Calculated properties

Q: What does r2SCAN with HSE06 band edges give for interstitial Si in bridgmanite (MgSiO3) [Pnma] (remark: further charges may be stable)?
A: The zero-phonon line for electron capture in charge state +4 is 4.57 eV and the lattice relaxation energy for electron capture by the +4 charge state is 3.56 eV.

Task: estimate the r2SCAN with HSE06 band edges result for interstitial H in AgCu2PS4 [Pmn21].
Answer: zero-phonon transition energy for hole capture by the q = 0 defect 1.44 eV, relaxation energy for hole capture in charge state 0 0.49 eV, mean phonon energy ħω for hole capture at q = 0 23 meV, lower limit of the Huang-Rhys parameter for hole capture at q = 0 21.5, classical barrier for nonradiative hole capture in charge state 0 0.46 eV and emission peak energy for radiative hole capture in charge state 0 0.95 eV

Q: What does r2SCAN+rVV10 with HSE06 band edges give for the V_Ba defect in BaHgSe2 [Pmc21, No. 26] (site 2a at 0 0.39 0.32)?
A: The zero-phonon line for electron capture in charge state +2 is 0.81 eV, the lattice relaxation energy for electron capture by the +2 charge state is 0.90 eV, the mean phonon energy ħω for electron capture at q = +2 is 7 meV, the lower bound on the HR factor for electron capture at charge +2 is 127.0 and the classical barrier for nonradiative electron capture in the +2 charge state is 0.00 eV.

Task: estimate the r2SCAN+rVV10 with HSE06 band edges result for the Cr_Cd defect in HgCd3S4 [P-43m, No. 215].
Answer: zero-phonon transition energy for hole capture by the q = 0 defect 1.05 eV, relaxation energy for hole capture in charge state 0 0.31 eV, mean phonon energy ħω for hole capture at q = 0 29 meV, lower limit of the Huang-Rhys parameter for hole capture at q = 0 10.6, classical barrier for nonradiative hole capture in charge state 0 0.44 eV and emission peak energy for radiative hole capture in charge state 0 0.74 eV

Task: estimate the r2SCAN with HSE06 band edges result for the O_i defect in Ca4Ta2O9 [P21/c, No. 14] (remark: further charges may be stable).
Answer: zero-phonon transition energy for hole capture by the q = -2 defect 2.84 eV, relaxation energy for hole capture in charge state -2 1.19 eV, emission peak energy for radiative hole capture in charge state -2 1.65 eV and emission FWHM at 300 K for hole capture in charge state -2 0.65 eV

Q: What does r2SCAN with HSE06 band edges give for the V_S defect in Ca2AgBiS4 [Fmm2, No. 42] (site 8d at 0.24 0 0.71) (remark: further charges may be stable)?
A: The zero-phonon line for electron capture in charge state +2 is 0.69 eV, the lattice relaxation energy for electron capture by the +2 charge state is 0.56 eV, the mean phonon energy ħω for electron capture at q = +2 is 13 meV, the lower bound on the HR factor for electron capture at charge +2 is 44.6 and the classical barrier for nonradiative electron capture in the +2 charge state is 0.01 eV.

Q: What does r2SCAN with HSE06 band edges give for the S_P defect in beta-zinc diphosphide (site 4e at 0.38 0.57 0.72)?
A: The zero-phonon line for electron capture in charge state +1 is 0.88 eV, the lattice relaxation energy for electron capture by the +1 charge state is 0.30 eV, the mean phonon energy ħω for electron capture at q = +1 is 26 meV, the lower bound on the HR factor for electron capture at charge +1 is 11.6, the classical barrier for nonradiative electron capture in the +1 charge state is 0.28 eV and the free-to-bound emission peak (radiative electron capture, initial q = +1) is 0.58 eV.

Q: What does r2SCAN with HSE06 band edges give for the Er_Ca defect in ekanite (Ca2ThSi8O20)?
A: The zero-phonon transition energy for hole capture by the q = 0 defect is 5.95 eV, the relaxation energy for hole capture in charge state 0 is 1.12 eV, the mean phonon energy ħω for hole capture at q = 0 is 70 meV, the classical barrier for nonradiative hole capture in charge state 0 is 5.21 eV, the emission peak energy for radiative hole capture in charge state 0 is 4.83 eV and the emission FWHM at 300 K for hole capture in charge state 0 is 0.71 eV.

Task: estimate the r2SCAN+rVV10 with HSE06 band edges result for Si vacancy in Cd2SnSiAs4 [I-4].
Answer: zero-phonon line for electron capture in charge state +2 0.74 eV, lattice relaxation energy for electron capture by the +2 charge state 0.46 eV, mean phonon energy ħω for electron capture at q = +2 14 meV, lower bound on the HR factor for electron capture at charge +2 33.4 and classical barrier for nonradiative electron capture in the +2 charge state 0.04 eV

Task: estimate the r2SCAN with HSE06 band edges result for the Li_Mg defect in Na6MgS4 [P63mc, No. 186].
Answer: zero-phonon line for electron capture in charge state 0 2.33 eV, lattice relaxation energy for electron capture by the 0 charge state 0.86 eV, mean phonon energy ħω for electron capture at q = 0 29 meV, lower bound on the HR factor for electron capture at charge 0 29.9, classical barrier for nonradiative electron capture in the 0 charge state 0.63 eV and free-to-bound emission peak (radiative electron capture, initial q = 0) 1.47 eV

Task: estimate the r2SCAN+rVV10 with HSE06 band edges result for the N_S defect in Ba6Te3SeS2 [C2/m, No. 12].
Answer: zero-phonon transition energy for hole capture by the q = -1 defect 1.28 eV, relaxation energy for hole capture in charge state -1 0.57 eV, mean phonon energy ħω for hole capture at q = -1 14 meV, lower limit of the Huang-Rhys parameter for hole capture at q = -1 40.2, classical barrier for nonradiative hole capture in charge state -1 0.22 eV and emission peak energy for radiative hole capture in charge state -1 0.71 eV

Task: estimate the r2SCAN with HSE06 band edges result for the F_O defect in double perovskite Ba2CaTeO6.
Answer: zero-phonon transition energy for hole capture by the q = -1 defect 3.59 eV, relaxation energy for hole capture in charge state -1 1.45 eV, mean phonon energy ħω for hole capture at q = -1 57 meV, lower limit of the Huang-Rhys parameter for hole capture at q = -1 25.4, classical barrier for nonradiative hole capture in charge state -1 0.79 eV and emission peak energy for radiative hole capture in charge state -1 2.14 eV

Q: What does r2SCAN with HSE06 band edges give for Mg on Ga's site in SrGa2O4 [P21/c] (site 4e at 0.3 0.59 0.89) (remark: further charges may be stable)?
A: The zero-phonon line for electron capture in charge state 0 is 3.46 eV, the lattice relaxation energy for electron capture by the 0 charge state is 1.67 eV, the mean phonon energy ħω for electron capture at q = 0 is 48 meV, the lower bound on the HR factor for electron capture at charge 0 is 34.7, the classical barrier for nonradiative electron capture in the 0 charge state is 0.48 eV and the free-to-bound emission peak (radiative electron capture, initial q = 0) is 1.79 eV.

Q: What does r2SCAN with HSE06 band edges give for the Mg_Y defect in Y4Ga2O9 [P21/c, No. 14] (site 4e at 0.27 0.1 0.8)?
A: The zero-phonon line for electron capture in charge state 0 is 4.01 eV, the lattice relaxation energy for electron capture by the 0 charge state is 1.39 eV, the mean phonon energy ħω for electron capture at q = 0 is 49 meV, the lower bound on the HR factor for electron capture at charge 0 is 28.6, the classical barrier for nonradiative electron capture in the 0 charge state is 1.23 eV and the free-to-bound emission peak (radiative electron capture, initial q = 0) is 2.61 eV.

Task: estimate the r2SCAN with HSE06 band edges result for the V_Li defect in beta-lithium phosphate (site 2a at 0 0.16 0) (remark: further charges may be stable).
Answer: zero-phonon line for electron capture in charge state 0 5.88 eV, lattice relaxation energy for electron capture by the 0 charge state 1.44 eV, mean phonon energy ħω for electron capture at q = 0 89 meV, lower bound on the HR factor for electron capture at charge 0 16.3, classical barrier for nonradiative electron capture in the 0 charge state 3.41 eV and free-to-bound emission peak (radiative electron capture, initial q = 0) 4.43 eV

Q: What does r2SCAN+rVV10 with HSE06 band edges give for the S_i defect in Sb4Se3S3 [Pmc21, No. 26]?
A: The zero-phonon line for electron capture in charge state +2 is 0.91 eV, the lattice relaxation energy for electron capture by the +2 charge state is 0.19 eV, the mean phonon energy ħω for electron capture at q = +2 is 20 meV, the lower bound on the HR factor for electron capture at charge +2 is 9.7, the classical barrier for nonradiative electron capture in the +2 charge state is 0.67 eV and the free-to-bound emission peak (radiative electron capture, initial q = +2) is 0.72 eV.

Task: estimate the r2SCAN with HSE06 band edges result for the Sn_Y defect in YSnF7 [P21/c, No. 14].
Answer: zero-phonon transition energy for hole capture by the q = 0 defect 4.98 eV, relaxation energy for hole capture in charge state 0 1.71 eV, mean phonon energy ħω for hole capture at q = 0 58 meV, lower limit of the Huang-Rhys parameter for hole capture at q = 0 29.4, classical barrier for nonradiative hole capture in charge state 0 1.56 eV and emission peak energy for radiative hole capture in charge state 0 3.27 eV

Q: What does r2SCAN with HSE06 band edges give for Sm on Cu's site in Cu2GaBS4 [I-4] (site 2c at 0 0.5 0.25) (remark: further charges may be stable)?
A: The zero-phonon transition energy for hole capture by the q = 0 defect is 1.66 eV, the relaxation energy for hole capture in charge state 0 is 0.73 eV, the mean phonon energy ħω for hole capture at q = 0 is 21 meV, the classical barrier for nonradiative hole capture in charge state 0 is 0.30 eV, the emission peak energy for radiative hole capture in charge state 0 is 0.93 eV and the emission FWHM at 300 K for hole capture in charge state 0 is 0.47 eV.

Q: What does r2SCAN with HSE06 band edges give for interstitial O in Ruddlesden–Popper Sr3Ti2O7 [I4/mmm]?
A: The zero-phonon transition energy for hole capture by the q = -2 defect is 2.06 eV, the relaxation energy for hole capture in charge state -2 is 1.06 eV, the mean phonon energy ħω for hole capture at q = -2 is 41 meV, the lower limit of the Huang-Rhys parameter for hole capture at q = -2 is 25.8, the classical barrier for nonradiative hole capture in charge state -2 is 0.23 eV and the emission peak energy for radiative hole capture in charge state -2 is 0.99 eV.

Q: What does r2SCAN with HSE06 band edges give for the V_S defect in BiCdS2Br [C2/m, No. 12] (site 4i at 0.36 0 0.95) (remark: further charges may be stable)?
A: The zero-phonon transition energy for hole capture by the q = 0 defect is 1.54 eV, the relaxation energy for hole capture in charge state 0 is 0.72 eV, the mean phonon energy ħω for hole capture at q = 0 is 15 meV, the lower limit of the Huang-Rhys parameter for hole capture at q = 0 is 49.3, the classical barrier for nonradiative hole capture in charge state 0 is 0.24 eV and the emission peak energy for radiative hole capture in charge state 0 is 0.83 eV.

Task: estimate the r2SCAN with HSE06 band edges result for the N_O defect in Al2Sn(BO3)2F2 [I41/amd, No. 141] (site 16h at 0 0.01 0.88) (remark: further charges may be stable).
Answer: zero-phonon line for electron capture in charge state 0 3.16 eV, lattice relaxation energy for electron capture by the 0 charge state 1.80 eV, mean phonon energy ħω for electron capture at q = 0 80 meV, classical barrier for nonradiative electron capture in the 0 charge state 0.26 eV, free-to-bound emission peak (radiative electron capture, initial q = 0) 1.36 eV and full width at half maximum of the emission band at 300 K for electron capture at charge 0 0.93 eV

Q: What does r2SCAN+rVV10 with HSE06 band edges give for the O_P defect in Sr3ScP3 [P21/c, No. 14] (site 4e at 0.38 0.08 0.66)?
A: The zero-phonon transition energy for hole capture by the q = 0 defect is 1.94 eV, the relaxation energy for hole capture in charge state 0 is 0.55 eV, the mean phonon energy ħω for hole capture at q = 0 is 30 meV, the lower limit of the Huang-Rhys parameter for hole capture at q = 0 is 18.5, the classical barrier for nonradiative hole capture in charge state 0 is 0.87 eV and the emission peak energy for radiative hole capture in charge state 0 is 1.39 eV.

Task: estimate the r2SCAN+rVV10 with HSE06 band edges result for the Li_Mg defect in Mg4ZnSe5 [R3m, No. 160] (site 3a at 0 0 0.2) (remark: further charges may be stable).
Answer: zero-phonon line for electron capture in charge state 0 2.25 eV, lattice relaxation energy for electron capture by the 0 charge state 0.63 eV, mean phonon energy ħω for electron capture at q = 0 31 meV, lower bound on the HR factor for electron capture at charge 0 20.2, classical barrier for nonradiative electron capture in the 0 charge state 1.05 eV and free-to-bound emission peak (radiative electron capture, initial q = 0) 1.62 eV

Q: What does r2SCAN with HSE06 band edges give for the H_i defect in Sn3O4 (tritin tetroxide) [P42/mbc, No. 135]?
A: The zero-phonon transition energy for hole capture by the q = -1 defect is 1.31 eV, the relaxation energy for hole capture in charge state -1 is 0.62 eV, the mean phonon energy ħω for hole capture at q = -1 is 42 meV, the lower limit of the Huang-Rhys parameter for hole capture at q = -1 is 14.9, the classical barrier for nonradiative hole capture in charge state -1 is 0.19 eV and the emission peak energy for radiative hole capture in charge state -1 is 0.69 eV.

Q: What does r2SCAN with HSE06 band edges give for Mg on Bi's site in monazite-type BiPO4 [P21/c] (remark: further charges may be stable)?
A: The zero-phonon line for electron capture in charge state 0 is 4.31 eV, the lattice relaxation energy for electron capture by the 0 charge state is 1.43 eV, the mean phonon energy ħω for electron capture at q = 0 is 68 meV, the classical barrier for nonradiative electron capture in the 0 charge state is 1.46 eV, the free-to-bound emission peak (radiative electron capture, initial q = 0) is 2.88 eV and the full width at half maximum of the emission band at 300 K for electron capture at charge 0 is 0.79 eV.

Task: estimate the r2SCAN+rVV10 with HSE06 band edges result for Se vacancy in Ge2SeS [Pmc21].
Answer: zero-phonon line for electron capture in charge state +1 1.17 eV, lattice relaxation energy for electron capture by the +1 charge state 0.44 eV, mean phonon energy ħω for electron capture at q = +1 11 meV, lower bound on the HR factor for electron capture at charge +1 41.4, classical barrier for nonradiative electron capture in the +1 charge state 0.30 eV and free-to-bound emission peak (radiative electron capture, initial q = +1) 0.73 eV

Task: estimate the r2SCAN with HSE06 band edges result for the Cl_O defect in HfZr3O8 [I-42m, No. 121] (site 8i at 0.25 0.25 0.85).
Answer: zero-phonon transition energy for hole capture by the q = -1 defect 4.79 eV, relaxation energy for hole capture in charge state -1 0.77 eV, mean phonon energy ħω for hole capture at q = -1 56 meV, lower limit of the Huang-Rhys parameter for hole capture at q = -1 13.7, classical barrier for nonradiative hole capture in charge state -1 5.24 eV and emission peak energy for radiative hole capture in charge state -1 4.02 eV

Task: estimate the r2SCAN with HSE06 band edges result for the V_Sr defect in SrSnO3 (strontium stannate) [Imma, No. 74] (remark: The perfect crystal gains by a distortion that a defect or a carrier set off in another calculation, so it is probably unstable at 0 K, and these numbers are for the undistorted form).
Answer: zero-phonon line for electron capture in charge state -1 2.25 eV, lattice relaxation energy for electron capture by the -1 charge state 0.94 eV, mean phonon energy ħω for electron capture at q = -1 51 meV, lower bound on the HR factor for electron capture at charge -1 18.5, classical barrier for nonradiative electron capture in the -1 charge state 0.45 eV and free-to-bound emission peak (radiative electron capture, initial q = -1) 1.31 eV

Task: estimate the r2SCAN with HSE06 band edges result for interstitial P in SrSi7P10 [P1] (remark: further charges may be stable).
Answer: zero-phonon line for electron capture in charge state +2 1.07 eV, lattice relaxation energy for electron capture by the +2 charge state 0.39 eV, mean phonon energy ħω for electron capture at q = +2 32 meV, lower bound on the HR factor for electron capture at charge +2 12.1, classical barrier for nonradiative electron capture in the +2 charge state 0.30 eV and free-to-bound emission peak (radiative electron capture, initial q = +2) 0.68 eV

Task: estimate the r2SCAN with HSE06 band edges result for the V_F defect in ZnTaO3F [P-1, No. 2] (remark: further charges may be stable).
Answer: zero-phonon transition energy for hole capture by the q = -1 defect 4.19 eV, relaxation energy for hole capture in charge state -1 1.39 eV, mean phonon energy ħω for hole capture at q = -1 46 meV, lower limit of the Huang-Rhys parameter for hole capture at q = -1 30.5, classical barrier for nonradiative hole capture in charge state -1 1.40 eV and emission peak energy for radiative hole capture in charge state -1 2.79 eV

Task: estimate the r2SCAN with HSE06 band edges result for Y vacancy in Y3AlO6 [Cmc21] (site 8b at 0.19 0.39 0.04).
Answer: zero-phonon line for electron capture in charge state -2 4.17 eV, lattice relaxation energy for electron capture by the -2 charge state 1.10 eV, mean phonon energy ħω for electron capture at q = -2 54 meV, lower bound on the HR factor for electron capture at charge -2 20.2, classical barrier for nonradiative electron capture in the -2 charge state 2.16 eV and free-to-bound emission peak (radiative electron capture, initial q = -2) 3.07 eV

Task: estimate the r2SCAN with HSE06 band edges result for the F_O defect in AgZnAsO4 [I-4, No. 82].
Answer: zero-phonon transition energy for hole capture by the q = -1 defect 1.81 eV, relaxation energy for hole capture in charge state -1 0.58 eV, mean phonon energy ħω for hole capture at q = -1 37 meV, lower limit of the Huang-Rhys parameter for hole capture at q = -1 15.8, classical barrier for nonradiative hole capture in charge state -1 0.65 eV and emission peak energy for radiative hole capture in charge state -1 1.23 eV